* Cu(001)–Nb2O5(100) interface: r2SCAN+rVV10 (remark: this method failed a lab check: a work of adhesion's change between two substrates) work of separation (WoS) 1.06 J m-2, work of adhesion (limited to the metal's work of cohesion) 1.06 J m-2, wetting angle 119 deg
* TaRu2Zn (space group No. 225): r2SCAN net magnetic moment μ 0.00 μB per atom